According to PBE0-D3(BJ)//ωB97X-D3(BJ), gaseous RuF(CO) (name: carbonylfluororuthenium) (remark: not checked against measurements) has a vertical electron affinity of 2.01 eV, an adiabatic electron affinity of 2.23 eV and a VDE (anion) of 2.46 eV.